Simulation summary

| Crystal | Case | Method | Remark | Result |
|---|---|---|---|---|
| α-cristobalite SiO2(101) at a single-silanol coverage of 4.9 groups/nm² | etch step (*O)HfF3 + HCl(g) → *OH + HfClF3(g) (HCl breaking the last Hf-O back bond; once the site has reacted with 2 HF; Hf in place of the reacting Si atom; the site also has a dative bond to *OH), A_cell = 1.63 nm² | HSE06-D3(BJ)//r²SCAN+rVV10 | r2SCAN+rVV10 missed its lab check on barriers; a higher saddle may lie on the way; the products lie above the transition state; the reference surface relaxed to a lower form; the saddle covers only a later part of the step | activation barrier relative to the adsorbed reactants 0.61 eV; barrier height relative to the separated reactants 0.35 eV; overall Ea (max. rise from any state to a later one, incl. desorption) 1.45 eV |
| Si(100)-(2×1) slab, one OH plus one H per dimer, every OH on the same row side | etch step (*Si)2(*SiH)Si(OH) + HF(g) → (*Si)2(*SiH)SiF + H2O(g) (HF replacing OH), 1.18 nm² slab cell | rev-vdW-DF2//r²SCAN+rVV10 | r2SCAN+rVV10 missed its lab check on barriers | activation barrier relative to the adsorbed state 0.81 eV; TS energy relative to separated reactants 0.10 eV; reverse activation barrier relative to the adsorbed products 0.80 eV |